HSE06+D3 predicts that ordered In0.5Ga0.5Te (space group #160) has a formation energy from the elements of -0.36 eV per atom.

r²SCAN+rVV10 gives H3KSn (space group #160) a formation energy from the elements of -0.07 eV per atom.

r²SCAN gives PtSSb (space group #29) a formation energy from the elements of -0.45 eV per atom.

r²SCAN predicts that Cs2HgPt (space group #160) has a formation energy from the elements of -0.09 eV per atom.